Crystal & Space group & Case & Functional & Stiffness of the softest long-wavelength acoustic wave (at 15% tensile strain) [GPa] & Stiffness of the softest long-wavelength acoustic wave (at 20% tensile strain) [GPa] \\
\hline
molybdenum & Im$\bar{3}$m & tensile axis ∥ [221], all other σ$_{ij}$ = 0 & r²SCAN & 51.3 & 35.4 \\